1. dissociation step *Ru(CH2CHCHCH2)(CO)3 → *Ru(CO)3 + *CH2CHCHCH2 on the (0001) facet of Ru: harmonic transition-state theory on r2SCAN+rVV10//rev-vdW-DF2 (remark: the same calculation in rev-vdW-DF2 missed its lab check on barriers) 200 °C forward rate constant, log10(k/s⁻¹) 9.3, 300 °C forward rate constant, log10(k/s⁻¹) 10.0, 400 °C forward rate constant, log10(k/s⁻¹) 10.5, base-10 logarithm of the per-site reverse rate constant in s⁻¹ at 300 °C and unit coverages 8.1, log10 of the probability of reaction per surface impingement from the gas at 300 °C 0.0
2. SiBr3CH3* dissociation to SiBr2CH3* + Br* over Si-terminated TiSi(210) (lattice constants b < c < a): harmonic transition-state theory on r2SCAN+rVV10//rev-vdW-DF2 (remark: the same calculation in rev-vdW-DF2 missed its lab check on barriers) 200 °C forward rate constant, log10(k/s⁻¹) 10.1, 300 °C forward rate constant, log10(k/s⁻¹) 10.5, 400 °C forward rate constant, log10(k/s⁻¹) 10.8, base-10 logarithm of the per-site reverse rate constant in s⁻¹ at 300 °C and unit coverages -3.4, log10 of the probability of reaction per surface impingement from the gas at 300 °C -0.2
3. decomposition of surface-bound CCH2OH to surface-bound CCHOH and hydrogen adatom on Ir(111): harmonic transition-state theory on r2SCAN+rVV10//rev-vdW-DF2 (remark: the same calculation in rev-vdW-DF2 missed its lab check on barriers) 200 °C forward rate constant, log10(k/s⁻¹) 8.8, 300 °C forward rate constant, log10(k/s⁻¹) 9.4, 400 °C forward rate constant, log10(k/s⁻¹) 9.8, base-10 logarithm of the per-site reverse rate constant in s⁻¹ at 300 °C and unit coverages 5.7
4. the reaction TiCpNCl* → TiCpCl* + N* on N/Ti-terminated TiN(100): harmonic transition-state theory on RPBE//rev-vdW-DF2 200 °C forward rate constant, log10(k/s⁻¹) -15.0, 300 °C forward rate constant, log10(k/s⁻¹) -10.1, 400 °C forward rate constant, log10(k/s⁻¹) -6.7, base-10 logarithm of the per-site reverse rate constant in s⁻¹ at 300 °C and unit coverages 11.4
5. decomposition of surface-bound MoOBr3 to surface-bound MoOBr2 and bromine adatom on Mo(110): harmonic transition-state theory on optB88-vdW//rev-vdW-DF2 (remark: the same calculation in rev-vdW-DF2 missed its lab check on barriers; further bonds break past the saddle) 200 °C forward rate constant, log10(k/s⁻¹) 11.6, 300 °C forward rate constant, log10(k/s⁻¹) 11.7, 400 °C forward rate constant, log10(k/s⁻¹) 11.8, base-10 logarithm of the per-site reverse rate constant in s⁻¹ at 300 °C and unit coverages 10.6
6. dissociation step *CHOH → *CH + *OH on the (111) facet of Cu: harmonic transition-state theory on r2SCAN+rVV10//rev-vdW-DF2 (remark: the same calculation in rev-vdW-DF2 missed its lab check on barriers) 200 °C forward rate constant, log10(k/s⁻¹) 4.4, 300 °C forward rate constant, log10(k/s⁻¹) 5.9, 400 °C forward rate constant, log10(k/s⁻¹) 6.9, base-10 logarithm of the per-site reverse rate constant in s⁻¹ at 300 °C and unit coverages 1.7
7. loss of one H atom from adsorbed COH to the Co/Si-terminated CoSi2(110) surface, leaving CO* and H*: harmonic transition-state theory on rev-vdW-DF2 (remark: this method missed its lab check on barriers) 200 °C forward rate constant, log10(k/s⁻¹) 7.9, 300 °C forward rate constant, log10(k/s⁻¹) 8.8, 400 °C forward rate constant, log10(k/s⁻¹) 9.5, base-10 logarithm of the per-site reverse rate constant in s⁻¹ at 300 °C and unit coverages -3.4
8. SiHI* → SiH* + I* on the Mo/Si-terminated (110) surface of tetragonal MoSi2: harmonic transition-state theory on r2SCAN+rVV10//rev-vdW-DF2 (remark: the same calculation in rev-vdW-DF2 missed its lab check on barriers; the saddle is mainly another motion than the bond's breaking) 200 °C forward rate constant, log10(k/s⁻¹) 10.9, 300 °C forward rate constant, log10(k/s⁻¹) 11.1, 400 °C forward rate constant, log10(k/s⁻¹) 11.3, base-10 logarithm of the per-site reverse rate constant in s⁻¹ at 300 °C and unit coverages 5.8
9. conversion of adsorbed CH2C(O)CCHCHC and adsorbed oxygen into adsorbed CHC(O)CCHCHC and adsorbed OH on Rh(211): harmonic transition-state theory on RPBE//rev-vdW-DF2 log10 of the forward rate constant in s⁻¹ at 200 °C, per site at unit coverages -1.1, log10 of the forward rate constant in s⁻¹ at 300 °C, per site at unit coverages 1.4, log10 of the forward rate constant in s⁻¹ at 400 °C, per site at unit coverages 3.1, base-10 logarithm of the per-site reverse rate constant in s⁻¹ at 300 °C and unit coverages 1.4
10. the reaction CH3N(CH3)CH2CHN(CH3)CH3* + O* → CH3N(CH3)CH2CN(CH3)CH3* + OH* on Ni(111): harmonic transition-state theory on optB88-vdW//rev-vdW-DF2 (remark: the same calculation in rev-vdW-DF2 missed its lab check on barriers) log10 of the forward rate constant in s⁻¹ at 200 °C, per site at unit coverages 0.5, log10 of the forward rate constant in s⁻¹ at 300 °C, per site at unit coverages 2.8, log10 of the forward rate constant in s⁻¹ at 400 °C, per site at unit coverages 4.4, base-10 logarithm of the per-site reverse rate constant in s⁻¹ at 300 °C and unit coverages 2.1
11. surface reaction Rh(CH3)(PF3)2(ads) + H(ads) → Rh(PF3)2(ads) + CH4(ads) on Al/Rh-terminated RhAl(110): harmonic transition-state theory on r2SCAN+rVV10//rev-vdW-DF2 (remark: the same calculation in rev-vdW-DF2 missed its lab check on barriers) log10 of the forward rate constant in s⁻¹ at 200 °C, per site at unit coverages 7.7, log10 of the forward rate constant in s⁻¹ at 300 °C, per site at unit coverages 8.7, log10 of the forward rate constant in s⁻¹ at 400 °C, per site at unit coverages 9.4, base-10 logarithm of the per-site reverse rate constant in s⁻¹ at 300 °C and unit coverages 0.6
12. reaction C6H6* → cyclo[CCHCHCHCHCH]* + H* on Al-terminated Al3Ti(110): harmonic transition-state theory on optB88-vdW//rev-vdW-DF2 (remark: the same calculation in rev-vdW-DF2 missed its lab check on barriers) 200 °C forward rate constant, log10(k/s⁻¹) -2.4, 300 °C forward rate constant, log10(k/s⁻¹) 0.2, 400 °C forward rate constant, log10(k/s⁻¹) 2.0, base-10 logarithm of the per-site reverse rate constant in s⁻¹ at 300 °C and unit coverages 4.0, log10 of the probability of reaction per surface impingement from the gas at 300 °C -10.2
13. Al(CH3)Cl2(ads) → AlCl2(ads) + CH3(ads) on Al3Ta(110) with Al termination: harmonic transition-state theory on r2SCAN+rVV10//rev-vdW-DF2 (remark: the same calculation in rev-vdW-DF2 missed its lab check on barriers; the saddle has no imaginary mode on a rigid slab) 200 °C forward rate constant, log10(k/s⁻¹) 3.7, 300 °C forward rate constant, log10(k/s⁻¹) 5.2, 400 °C forward rate constant, log10(k/s⁻¹) 6.3, base-10 logarithm of the per-site reverse rate constant in s⁻¹ at 300 °C and unit coverages 10.9, log10 of the probability of reaction per surface impingement from the gas at 300 °C 0.0
14. decomposition of surface-bound BCl2 to surface-bound BCl and chlorine adatom on W(110): harmonic transition-state theory on optB88-vdW//rev-vdW-DF2 (remark: the same calculation in rev-vdW-DF2 missed its lab check on barriers) 200 °C forward rate constant, log10(k/s⁻¹) 12.6, 300 °C forward rate constant, log10(k/s⁻¹) 12.7, 400 °C forward rate constant, log10(k/s⁻¹) 12.7, base-10 logarithm of the per-site reverse rate constant in s⁻¹ at 300 °C and unit coverages 1.8
15. reaction Ru(tmm)(CO)3* → Ru(CH2C(CH)CH2)(CO)3* + H* on Al-terminated RuAl(100) precovered with 1.9 tmm per nm², 1.61 nm² cell, tmm: trimethylenemethane: harmonic transition-state theory on RPBE//rev-vdW-DF2 (remark: may be too fast, as any rise to the separated fragments isn't counted; the reactant is unbound in this method, so this means little) 200 °C forward rate constant, log10(k/s⁻¹) 1.0, 300 °C forward rate constant, log10(k/s⁻¹) 3.1, 400 °C forward rate constant, log10(k/s⁻¹) 4.6
16. SiH2N(CH3)2(ads) → SiHN(CH3)2(ads) + H(ads) on C54-TiSi2(131) (Si/Ti termination, a < b < c): harmonic transition-state theory on rev-vdW-DF2 (remark: this method missed its lab check on barriers) 200 °C forward rate constant, log10(k/s⁻¹) 5.7, 300 °C forward rate constant, log10(k/s⁻¹) 7.2, 400 °C forward rate constant, log10(k/s⁻¹) 8.2, base-10 logarithm of the per-site reverse rate constant in s⁻¹ at 300 °C and unit coverages 6.6